First-principles data

When CaMgSb (I4/mmm) is calculated with DFT (PBEsol), the elastic stiffness c33 is 98.19 GPa, the elastic stiffness c44 is 24.36 GPa, the ν_VRH is 0.228, the polycrystalline longitudinal sound velocity is 4.675 km/s, the transverse sound velocity vt of the polycrystalline aggregate is 2.775 km/s and the elastic-constant Debye temperature TD is 308.9 K.

We ran HSEsol on MoMn2Si (C2/m, No. 12) and found that its elastic stiffness c33 is 574.3 GPa, its elastic stiffness c44 is 172.3 GPa, its ν_VRH is 0.256, its polycrystalline longitudinal sound velocity is 7.964 km/s, its transverse sound velocity vt of the polycrystalline aggregate is 4.559 km/s and its elastic-constant Debye temperature TD is 668.8 K.